First-principles data

hcp Ru(11-20) under a thin melt-quenched TaN layer (layer of 45 atoms per nm², mean of 2 samples, 80 Å² surface cell) was studied in r²SCAN (remark: a learned potential made the layer), where its mean Ru-N bond length at the interface with the substrate, added-atom bonds only equals 2.08 Å and its mean Ru-Ta bond length at the interface with the substrate, added-atom bonds only equals 2.84 Å.

Within r²SCAN, N adatom on hcp Ru(11-20), one per simulation cell (surface area per cell: 80 Å²) is found to have a mean Ru-N bond length at the interface with the substrate, added-atom bonds only of 2.09 Å.